Computed values

a-Ga-Zn-O (cation ratio Ga:Zn = 1:5), Zn atom (bonded to 4 O; 2.49 Å from the defect) at interstitial H (charge +1; as a hydroxyl; nearest metals Zn at 2.4 Å, Zn at 2.5 Å, Zn at 2.5 Å, Zn at 2.6 Å and Zn at 2.6 Å)
functional: r2SCAN meta-GGA
remark: such values missed their lab check; a learned potential made the glass; the sign means little, as η is near 1
⁶⁷Zn quadrupolar coupling constant C_Q: -11.2 MHz
η (EFG): 0.91